With DFT (r2SCAN), we obtain for Sn4SSe2Te (R3m) (remark: doubtful: the gap is so narrow that the bands may be inverted) a mh* (harmonic average over directions) of 0.302 mₑ.
With DFT-PBEsol, we obtain for SrCr4Se8 (R-3m) (spins antiparallel between neighbouring (10-10) planes) a V/N of 23.8 Å3/atom.
With DFT (r2SCAN), we obtain for Sr2RuMnO6 (P4/mcc) a max. atomic spin moment ms of 2.955 Bohr magnetons.
Calculations on CdAc2O4 (I4/mmm) (in the MgAc2O4 lattice) with hybrid DFT (HSE06) yield a calculated band gap Eg of 0.00 eV.
With MACE-MPA-0 (machine-learned potential), we obtain for Pt4Cu3Sn (I4/mmm) a modulus of rigidity (Hill average) of 56.55 GPa, a Young's modulus E in the Hill approximation of 153.2 GPa, a c11 of 243.6 GPa, a c12 of 134.9 GPa, a c13 of 154.5 GPa and a c33 of 205.1 GPa.
With MVS, we obtain for HfZr3STe7 (P3m1) (+1.6% biaxial strain in (0001), no Poisson relaxation) a DOS within ~0.4 eV of EF of 0.146 states/eV per atom.
With HSE03, we obtain for Pd8Mn (I4/mmm) a net magnetization of 0.80 μB per atom.
Calculations on Ge2H8N2 (P21/c) (at 2 GPa) with DD-r2SCANH yield a calculated Eg (direct) of 5.478 eV.
Calculations on GaBr2 (C2/m) (at 6 GPa) with DD-PBE0 yield a calculated Eg (direct) of 3.783 eV and a median optical excitation energy of 8.086 eV.
With DD-r2SCANH, we obtain for GeSn2Zn3O6 (P4mm) (pressurized to 3 GPa) a calculated band gap Eg of 2.37 eV.
With SevenNet-0 (machine-learned potential), we obtain for Rh3Ag2In (P4/mmm) a B0 of 163 GPa.
With PBEsol+DMFT, we obtain for HfTi2CrC4 (C2/m) a largest long-lived d-shell local moment in the paramagnetic state of 1.063 Bohr magnetons, a largest instantaneous d-electron local moment of 2.152 Bohr magnetons and a quasiparticle mass enhancement factor m*/mb of 1.860.